formula & symmetry & theory & result \\
\hline
(100)-oriented Al$_{4}$MgO$_{7}$ surface & C2/c, No. 15 & r2SCAN & ionization energy 7.85 eV \\
Fe6Ga2Al & C2/m & r2SCAN & largest atomic moment 2.73 μB; magnetisation 1.58 T; size of the spin polarisation at Fermi level 10 %; lead of parallel spins over the best other order 66 meV per magnetic atom \\
(HPOCl3)(AsF6) & Pnma & diffusion Monte Carlo on cohesion (with LDA's fixed nodes) & cohesive energy by diffusion Monte Carlo 3.37 eV per atom \\
(112)-oriented infinite-layer CaCuO$_{2}$ surface & - & r2SCAN & ionization energy 4.76 eV \\
Cs$_{2}$O$_{9}$V$_{4}$ & I$\bar{4}$2d, No. 122 & r2SCAN & bulk modulus 43 GPa \\
NaPSr & P$\bar{6}$2m, No. 189 & the RPA on formation and cohesion (on r2SCAN's orbitals) & cohesive energy by the RPA 2.94 eV per atom; formation energy by the RPA -0.98 eV per atom \\
CdLiNaO$_{2}$ & P3m1, No. 156 & r2SCAN & formation energy -1.50 eV/atom \\
ZrSeS & P21/m & r2SCAN+rVV10 & density 4.59 g/cm³; energy above competing phases 2 meV/atom; cohesive energy 5.60 eV/atom \\
(103)-oriented F$_{2}$Sr$_{2}$Te surface & I4/mmm, No. 139 & r2SCAN & ionization energy 3.41 eV \\
F$_{6}$HfRb$_{2}$ & P$\bar{3}$m1, No. 164 & HSE06 & calculated least direct gap 9.55 eV \\
InSbSe$_{2}$ & R$\bar{3}$m, No. 166 & r2SCAN+rVV10 & bulk modulus 44 GPa \\
FePd$_{15}$Sn$_{4}$ & P4/mmm, No. 123 & r2SCAN & bulk modulus 170 GPa \\